Simulation summary

* bare tetragonal W2N(001), of the β-Mo2N type, RuO4 adsorbed, simulation cell cross-section 1.46 nm²: r2SCAN+rVV10 (remark: the slab has a lower form) shortest distance from the molecule's O to the surface's W 1.82 Å, largest Ru-O bond stretch on adsorption 20 %, adsorbate net charge from Bader analysis -2.83 e
* bare (110) face of tungsten, tetraisopropoxohafnium adsorbed on a full inhibitor layer of acetylacetone (enol) (bound by Hacac → C5H7O2* + ½ H2; 2.7 per nm²), less one molecule per cell,, simulation cell cross-section 1.48 nm²: r2SCAN+rVV10 shortest distance from the molecule's O to the surface's W 2.12 Å, d_min(Hf_molecule–O_inhibitor) 2.14 Å, z(Hf, precursor) − z(top heavy atom, undisturbed layer) 0.4 Å, adsorbate net charge from Bader analysis 0.01 e